DFT results

According to DD-r²SCAN, F on O's site next to Hf on Al's site in alpha-Al2O3 (R-3c) (in its lowest form at each charge) (remark: its two charges lie on unlike sites or axes; not checked against measurements) has a (+/0) level relative to the valence band maximum of 7.78 eV, a pressure coefficient of the (+1/0) transition level relative to the valence band maximum of 28 meV/GPa and a pressure derivative of the (+1/0) level depth below the conduction-band minimum of 23 meV/GPa.

According to PBEsol on r²SCAN geometries, an extra Mo atom in amorphous GeS2 (mean over cells' lowest sites) (remark: not checked against measurements; a learned potential made the glass; the guest binds to a flaw of the glass in some cells; inside a band) has a (4+/3+) level relative to the valence band maximum of -0.37 eV and a (3+/0) level relative to the valence band maximum of -0.16 eV.

According to DD-r²SCAN, a N_{i} center in wurtzite AlN (#186) (net spin 1 μB at charge +2 and 2 μB at charge +1) has a (2+/+) level relative to the valence band maximum of 0.82 eV and a (2+/+) level's depth below the conduction band minimum of 5.83 eV.

At the r2SCAN level, an Os_{Ga} center in 3C-GaP (net spin 1 μB at charge 0 and 2 μB at charge -1) (remark: the spin is unsure; this method missed its lab check) shows a (0/-) level relative to the valence band maximum of 1.29 eV and a (0/-) level's depth below the conduction band minimum of 0.56 eV.

According to r2SCAN, P_{Si}–O_{i} in beta-Si3N4 (#176) (net spin 1 μB at charge 0 and 0 μB at charge -1) (remark: it has rearranged away from the named sites; this method missed its lab check) has a (0/-) level relative to the valence band maximum of 1.08 eV and a (0/-) level's depth below the conduction band minimum of 3.91 eV.

According to HISS, a C_{O} center in monoclinic ZrO2 (#14) (on the O site with 3 Zr neighbours at a mean 2.09 Å, net spin 1 μB at charge +5 and 0 μB at charge +4, in a metastable form at charge +4) (remark: it has rearranged away from the named sites; one charge is never the lowest (negative U); this method missed its lab check) has a (5+/4+) level relative to the valence band maximum of 3.22 eV and a (5+/4+) level's depth below the conduction band minimum of 2.91 eV.

According to HSE06, a Rh_{Ti} center in tetragonal PbTiO3 (#99) (remark: less sure for a partly filled d or f shell; a lower state may be missing; the host's gap is unsure) has a (-/2-) level relative to the valence band maximum of 2.26 eV and a (-/2-) level's depth below the conduction band minimum of 0.86 eV.

According to rev-vdW-DF2, interstitial Pt inside the layer in free-standing monolayer 2H-MoTe2 (remark: such values missed their lab check) has a (2+/+) level relative to the valence band maximum of -0.48 eV, a (2+/+) level's depth below the conduction band minimum of 1.59 eV, a vacuum-referenced (+2/+1) charge transition level of -5.56 eV, a (+/0) level relative to the valence band maximum of 0.13 eV, a (+/0) level's depth below the conduction band minimum of 0.98 eV and a vacuum-referenced (+1/0) charge transition level of -4.95 eV.